DFT results

CCSD(T)//ωB97X-D3(BJ) predicts that the gas-phase DI channel e⁻ + ZrH3(SH) → 2e⁻ + ZrH2(SH)⁺ + H (remark: not checked against measurements) has a thermodynamic energy threshold E_thr at 0 K of 10.23 eV. r2SCAN+rVV10 gives the band of the antisymmetric deformation of CH3 bonded to N (mixed with the umbrella of CH3 bonded to N; 8 modes per cell) at the reacting site after the step O-H* + SiMe2(NMe2)2 → O-SiMe(NMe2)2* + CH4 on amorphous SiO2 with 4.1 OH per nm² (1.5 nm² cell) (remark: such values missed their lab check in r2SCAN+rVV10; one small patch, and a learned potential made the glass; the product may have lower forms) a harmonic freq. (intensity-weighted avg.) of 1490 cm⁻¹ and a ν̃_harm with H replaced by ²H of 1070 cm⁻¹. r2SCAN predicts that an In atom (bonded to 5 O; 2.57 Å from the defect) at interstitial H (charge -1; as H on metal; nearest metals In at 1.7 Å, Ga at 2.4 Å, In at 2.6 Å, In at 3.1 Å and In at 3.2 Å) in InGaZnO4 in the amorphous state (remark: not checked against measurements; a learned potential made the glass; usually not the lowest form at this charge; without the cell's charged background, about 0.2 eV higher per unit of positive charge; with the core hole its sign may differ) has an In 1s binding energy shift without final-state effects, relative to the In average in the defect-free film of -0.01 eV and an initial-state In 1s core-level binding energy shift relative to the same atom in the defect-free structure of -0.17 eV. PBE0-D3(BJ) gives the gas-phase reaction Al(N(CH3)2)2(EtCp) → Al(cyclo[C(CH2CH2)CHCHCHCH])(N(CH3)2) + HN(CH3)2 (remark: the same calculation in ωB97M-V missed its lab check on main-group barriers; a bond opens before this saddle, over an unknown barrier) an Eyring activation enthalpy at 298 K (single step) of 143.5 kJ mol⁻¹ and an activation entropy ΔS‡ at 298 K, 1 bar, one step of -7 J/(mol K). RPBE on r2SCAN+rVV10 geometries predicts that a lone Ir atom on free-standing trigonal-prismatic (1H) monolayer MoS2 with two O replacing the stacked S pair of one column (remark: not checked against measurements) has a through-plane migration barrier across the sheet from the landing site of 3.44 eV. CCSD(T)//ωB97X-D3(BJ) gives the gas-phase dissociation IrMe(CO) → IrMe + CO (remark: not checked against measurements; includes a large, rough spin-orbit shift) a bond strength (BDE, 0 K) of 2.23 eV. PBE0-D3(BJ) predicts that the gas-phase reaction MoOF3 + NH3 → MoOF2(NH2) + HF has an imaginary frequency of the transition state (absolute value) of 75 cm⁻¹, a r‡(N···H), breaking of 1.816 Å, a r‡(Mo···F), breaking of 3.067 Å, a forming F-H bond length in the transition state of 0.943 Å and a forming Mo-N bond length in the transition state of 1.965 Å. DD-PBE0 gives substitutional Cl on the O site in amorphous In-Zn-O (In:Zn = 1:1) (n-type limit (EF at the CBM), chemical potentials set by ½Cl2 and ½O2, original first shell of the O site: Zn at 1.95 Å, In at 2.05 and 2.11 Å) (remark: a learned potential made the glass; not checked against measurements; one site in one model; includes a lasting rearrangement of the glass) a formation energy of the defect in the +1 charge state of 1.57 eV and a formation energy of the defect in the -1 charge state of 3.27 eV.